Calculations on crystalline InGaZnO4 (R3m) containing 4.9×10²⁰ cm⁻³ of substitutional Hf on 4% of the Zn positions (crystal with Ga and Zn in separate layers, periodic array of neutral dopants, at the undoped r2SCAN lattice, no spin-orbit coupling) with DFT (r2SCAN) (remark: not checked against measurements) yield a Fermi level position above the CBM (pristine host, same electron density, compensating jellium) of 1.140 eV.

Calculations on rhombohedral InGaZnO4 (R3m) with Ta substituting for 11.1% of the Ga (1.4×10²¹ dopants per cm³) (crystal with Ga and Zn in separate layers, periodic array of neutral dopants, at the undoped r2SCAN lattice, site symmetry m, no spin-orbit coupling) with DFT (r2SCAN) (remark: not checked against measurements; another form is close in energy, and other methods may prefer it) yield a Fermi level relative to the conduction band minimum in the rigid-band model of the undoped host with the same number of electrons of 1.875 eV and a Fermi-level density of states N(EF) for the same number of electrons in rigid host bands of 3.1e+21 per eV per cm³.